Calculated properties

Crystal & Symmetry & Method & Result \\
\hline
KB5O7(OH)2 & P2_1/c, monoclinic & DFT-r2SCAN & theoretical least direct gap 6.65 eV \\
Nb4NiSi & I422, tetragonal & DFT-r2SCAN & states at the Fermi level 0.83 per eV per atom \\
Ba2Pd4GaSb3 & P-4m2 & DFT-r2SCAN & unscreened plasma energy of free electrons 4.11 eV; least unscreened plasma energy over polarisations 2.79 eV; lowest plasmon 11.93 eV; plasmonic quality −ε1/ε2 at 633 nm 0.62; sunlight absorbed by an opaque piece 42 %; daylight through a 10 nm film 51 % \\
Sc6GaSi2 & Immm, orthorhombic & DFT-r2SCAN & bulk modulus 81 GPa \\
BaPdBi2 & Cmmm & r²SCAN+rVV10 & plasma frequency 2.46 eV; rms Fermi velocity 6.70 ×10⁵ m/s; resistivity times mean free path 59.0 ×10⁻¹⁶ Ω m²; lowest plasma frequency 2.41 eV; highest plasma frequency 2.49 eV; resistivity times mean free path along best axis 56.0 ×10⁻¹⁶ Ω m² \\
X1-La2SiO5 & - & DFT-r2SCAN & elastic constant (C46) 9.4 GPa \\
Sc2Ir3Ga9 & Cmcm, orthorhombic & DFT-r2SCAN & states at the Fermi level 0.27 per eV per atom \\
LiAg2AsSe4 & I-4 & r²SCAN+rVV10 shifted to the HSE06 gap & refractive index at 589 nm (across c) 3.44; refractive index at 589 nm (along c) 2.99 \\
YGa2 & Imma, orthorhombic & DFT-r2SCAN & unscreened plasma energy of free electrons 4.12 eV; least unscreened plasma energy over polarisations 3.76 eV; lowest plasmon 14.35 eV; sunlight absorbed by an opaque piece 44 %; daylight through a 10 nm film 20 %; width of hyperbolic range 0.00 eV \\
HfZn12 & I4/mmm, tetragonal & DFT-r2SCAN & interband ε2 (3 eV) 29; interband ε2 (5 eV) 5.2 \\
C16H12N2O & P1, triclinic & DFT-HSE06 & theoretical band gap 3.78 eV \\
C9H11ClCuN6 & Pmn21 & r²SCAN+rVV10 & electron density of states mass 20 m_e; effective density of conduction states at 300 K 2.3e+21 per cm³; distance to the next conduction band of its spin 0.00 eV; hole mass 5.4 m_e; hole density of states mass 9.0 m_e; effective density of valence states at 300 K 6.8e+20 per cm³ \\